First-principles data

Within DFT-LDA, a neutral vacant vanadium site (Va_V) in tetragonal scheelite BiVO4 (I4_1/a) (24-atom cell) is found to have a net magnetic moment of the simulation cell (spin only) of 1 μ_B and a max. atomic spin moment ms of 0.193 μ_B.
A neutral Se-on-Sb antisite defect (Se_Sb) in rhombohedral SbInSe2Te (R3m) (35-atom cell) was studied in B3LYP, where its net magnetic moment of the simulation cell (spin only) equals 1 μ_B and its max. atomic spin moment ms equals 0.191 μ_B.
Within DFT-LDA, a neutral Ge interstitial in hexagonal Ge2Bi2Te5 (P-3m1) (36-atom cell) (remark: doubtful) is found to have a net magnetic moment of the simulation cell (spin only) of 0.000 μ_B.
A neutral vacant Pb site (Va_Pb) in rock-salt PbTe (32-atom cell) was studied in revPBE (remark: doubtful), where its net magnetic moment of the simulation cell (spin only) equals 0.231 μ_B and its max. atomic spin moment ms equals 0.011 μ_B.